Computed values

a-InGaZnO4, O atom (bonded to 3 In and 1 Ga; 3.45 Å from the defect) at an O vacancy holding one H (charge -1; as H on metal; the missing O was bonded to 1 In, 1 Ga and 1 Zn; nearest metals In at 1.9 Å, Ga at 2.1 Å, Zn at 2.1 Å, Ga at 2.8 Å and Ga at 3.2 Å) / r²SCAN (remark: not checked against measurements; a learned potential made the glass; it may ionize in a larger cell; metals trap two of the electrons, and in HSE06 such forms are almost never as stable as charge +1; without the cell's charged background, about 0.2 eV higher per unit of positive charge; with the core hole its sign may differ) / initial-state contribution to the O 1s binding energy shift from the average over O atoms in the defect-free film -0.17 eV / initial-state O 1s core-level shift (CLS) from the same atom's binding energy in the pristine structure -0.16 eV
amorphous indium gallium oxide with an atomic In:Ga ratio of 3:1, O atom (bonded to 3 In and 1 Ga; 3.06 Å from the defect) at an O vacancy (charge +2; the missing O was bonded to 1 In and 2 Ga; nearest metals Ga at 2.0 Å, Ga at 2.1 Å, In at 2.2 Å, Ga at 3.2 Å and In at 3.2 Å) / r²SCAN (remark: not checked against measurements; a learned potential made the glass; without the cell's charged background, about 0.2 eV higher per unit of positive charge; with the core hole its sign may differ) / initial-state contribution to the O 1s binding energy shift from the average over O atoms in the defect-free film 0.13 eV / initial-state O 1s core-level shift (CLS) from the same atom's binding energy in the pristine structure 0.39 eV
amorphous indium zinc oxide with an atomic In:Zn ratio of 1:3, O atom (bonded to 1 In and 3 Zn; 3.14 Å from the defect) at interstitial H (charge +1; as a hydroxyl; nearest metals Zn at 2.1 Å, Zn at 2.4 Å, In at 2.6 Å, In at 2.7 Å and Zn at 2.7 Å) / r²SCAN (remark: not checked against measurements; a learned potential made the glass; includes a lasting rearrangement of the glass; without the cell's charged background, about 0.2 eV higher per unit of positive charge; with the core hole its sign may differ) / initial-state contribution to the O 1s binding energy shift from the average over O atoms in the defect-free film 0.06 eV / initial-state O 1s core-level shift (CLS) from the same atom's binding energy in the pristine structure -0.05 eV
amorphous oxide with a metal composition of In:Ga:Zn = 3:1:2, O atom (bonded to 1 In and 2 Zn; 2.93 Å from the defect) at interstitial H (charge -1; as a hydroxyl; nearest metals Zn at 2.2 Å, In at 2.4 Å, In at 2.6 Å, In at 2.7 Å and Ga at 3.0 Å) / r²SCAN (remark: not checked against measurements; a learned potential made the glass; metals trap two of the electrons, and in HSE06 such forms are almost never as stable as charge +1; without the cell's charged background, about 0.2 eV higher per unit of positive charge; with the core hole its sign may differ) / initial-state contribution to the O 1s binding energy shift from the average over O atoms in the defect-free film -0.46 eV / initial-state O 1s core-level shift (CLS) from the same atom's binding energy in the pristine structure 0.00 eV
amorphous oxide with a metal composition of In:Ga:Zn = 10:1:1, O atom (bonded to 3 In and 1 Zn; 3.34 Å from the defect) at interstitial H (charge -1; as H on metal; nearest metals In at 1.8 Å, In at 2.1 Å, In at 2.9 Å, In at 2.9 Å and In at 3.2 Å) / r²SCAN (remark: not checked against measurements; a learned potential made the glass; usually not the lowest form at this charge; without the cell's charged background, about 0.2 eV higher per unit of positive charge; with the core hole its sign may differ) / initial-state contribution to the O 1s binding energy shift from the average over O atoms in the defect-free film 0.18 eV / initial-state O 1s core-level shift (CLS) from the same atom's binding energy in the pristine structure -0.11 eV
amorphous oxide with a metal composition of In:Ga:Zn = 4:1:1, O atom (bonded to 3 In; 2.56 Å from the defect) at interstitial H (charge +1; as a hydroxyl; nearest metals In at 2.7 Å, In at 2.7 Å, In at 2.8 Å, In at 3.0 Å and In at 3.1 Å) / r²SCAN (remark: not checked against measurements; a learned potential made the glass; the structure isn't a minimum in HSE06; includes a lasting rearrangement of the glass; without the cell's charged background, about 0.2 eV higher per unit of positive charge; with the core hole its sign may differ) / initial-state contribution to the O 1s binding energy shift from the average over O atoms in the defect-free film -0.53 eV / initial-state O 1s core-level shift (CLS) from the same atom's binding energy in the pristine structure -0.07 eV
amorphous oxide with a metal composition of In:Ga:Zn = 2:1:1, O atom (bonded to 1 In and 2 Zn; to 2 In and 2 Zn without the defect; 3.31 Å from the defect) at an O vacancy (charge +2; the missing O was bonded to 3 In; nearest metals In at 2.2 Å, In at 2.5 Å, Ga at 2.7 Å, Zn at 2.7 Å and Zn at 2.8 Å) / r²SCAN (remark: not checked against measurements; a learned potential made the glass; includes a lasting rearrangement of the glass; without the cell's charged background, about 0.2 eV higher per unit of positive charge; with the core hole its sign may differ) / initial-state contribution to the O 1s binding energy shift from the average over O atoms in the defect-free film -0.31 eV / initial-state O 1s core-level shift (CLS) from the same atom's binding energy in the pristine structure -0.40 eV
amorphous gallium zinc oxide with an atomic Ga:Zn ratio of 5:1, O atom (bonded to 2 Ga and 1 Zn; 3.01 Å from the defect) at an O vacancy (charge +2; the missing O was bonded to 2 Ga and 2 Zn; nearest metals Ga at 2.2 Å, Ga at 2.4 Å, Zn at 2.5 Å, Zn at 2.7 Å and Ga at 3.0 Å) / r²SCAN (remark: not checked against measurements; a learned potential made the glass; includes a lasting rearrangement of the glass; without the cell's charged background, about 0.2 eV higher per unit of positive charge; with the core hole its sign may differ) / initial-state contribution to the O 1s binding energy shift from the average over O atoms in the defect-free film 0.50 eV / initial-state O 1s core-level shift (CLS) from the same atom's binding energy in the pristine structure 0.57 eV